Mg1 Ni10 Y1 (Pmmm, orthorhombic) / r²SCAN / Y 4d electron count per atom (filled states) 2.3 / centre of gravity of the occupied Y 4d states with respect to the Fermi energy -2.84 eV / Ni 3d electron count per atom (filled states) 8.9 / centre of gravity of the occupied Ni 3d states with respect to the Fermi energy -1.99 eV